First-principles data

Substitutional Zn in bcc Fe (Im-3m, cubic) was studied in DFT-PBEsol, where its local moment of the impurity atom equals 0.0 Bohr magnetons and its change in total magnetic moment due to the defect equals -3.2 Bohr magnetons. the gas-phase proton-transfer reaction MoF6 + PH3 → Mo(PH2)F5 + HF was studied in PW6B95-D3(BJ)//ωB97X-D3(BJ) (remark: the same calculation in ωB97M-V missed its lab check on activation energies), where its enthalpic barrier at 298 K from infinitely separated reactants along the singlet reaction path equals 120.3 kJ mol⁻¹. the [TeO2(C2H3O2)(OH)3]²⁻ dianion in the aqueous phase (octahedral, singlet, ligand bound by 1 carboxyl O; ligand, in any protonation state: acetate) was studied in ωB97M-V/SMD//B3LYP-D4 with no outer waters, where its HOMO energy equals -9.749 eV, its E_LUMO (possibly a diffuse state) equals 0.097 eV, its continuum solvation free energy ΔG_solv equals -907.7 kJ mol⁻¹ and its dipole moment μ about the centre of mass equals 10.63 D. Within r2SCAN with a full core hole, an O atom (neighbours Ga at 1.91 Å (which has 5 O), Ga at 2.13 Å (5 O), Ga at 2.23 Å (5 O), In at 2.25 Å (5 O)) in amorphous oxide with a metal composition of In:Ga:Zn = 4:2:3 (undefected host, quenched structure no. 6, broadening width 1 eV, energies corrected to reproduce the experimental peak in ZnO) (remark: such values missed their lab check; a learned potential made the glass) is found to have an E_onset (O K-edge, σ = 0.25 Mb) of 532.21 eV, a centre of gravity of the oxygen K-edge X-ray absorption spectrum over 528–548 eV of 538.36 eV, an energy position of peak 1 of 2 in the O K-edge X-ray absorption near-edge structure of 534.5 eV and an E_peak (O K-edge XAS, 2nd of 2 peaks) of 540.7 eV. Within rev-vdW-DF2, two-layer CdI2 in parallel orientation (bottom layer AbC, top layer BcA) (anion positions in capital letters, lowest atomic plane first) (remark: not checked against measurements) is found to have a theoretical band-gap energy of 2.12 eV. Within HSE06 on r2SCAN geometries, an O atom (of a hydroxyl; neighbours Zn at 1.98 Å (which has 4 O), Ga at 2.04 Å (5 O); H at 0.970 Å; 0.97 Å from the defect) at interstitial H (charge -1; as a hydroxyl; nearest metals Zn at 2.4 Å, Zn at 2.4 Å, Zn at 2.5 Å, Ga at 2.6 Å and Zn at 2.8 Å) in amorphous Ga-Zn-O with Ga:Zn = 1:5 (remark: such values missed their lab check; a learned potential made the glass; metals trap two of the electrons, and in HSE06 such forms are almost never as stable as charge +1) is found to have a ¹⁷O QCC (C_Q) of -7.30 MHz and an electric field gradient asymmetry parameter of 0.22. Within HSE06 ΔSCF on r2SCAN+rVV10 geometries, a surface Ti atom (bonded to 6 O; 1.4 Å below the adsorbate-free surface's top heavy atom) beside intact adsorbed HfCl4 on hydroxylated anatase TiO2(001), with 4.7 terminal OH per nm² (coverage 0.78 per nm²) (remark: its lab check passed, but had no case like this; the real surface's full reconstruction is left out; its calibration, in a metal, may not carry over; less sure for a transition metal in a compound) is found to have a Ti 2p3/2 BE (vs. E_vac of the adsorbate-free surface, one-point calibration to experiment) of 463.34 eV. A Ta dopant on a Hf site next to a Sn dopant on a Hf site in baddeleyite-type HfO2 (N↑ − N↓ equivalent to 0 μB at q = -1 and 1 μB at q = -2, higher-lying local minimum at q = -1) was studied in DFT-HSE06 (remark: such values missed their lab check), where its Franck–Condon relaxation energy in charge state -1 after a vertical transition from charge state -2 equals 0.88 eV, its Huang–Rhys S of the final charge state -1 after a vertical transition at the geometry of charge state -2 equals 17, its effective mode energy in charge state -1, one-dimensional -1/-2 configuration coordinate equals 42 meV, its Franck–Condon relaxation energy in charge state -2 after a vertical transition from charge state -1 equals 0.84 eV, its Huang–Rhys S of the final charge state -2 after a vertical transition at the geometry of charge state -1 equals 17 and its effective mode energy in charge state -2, one-dimensional -1/-2 configuration coordinate equals 40 meV.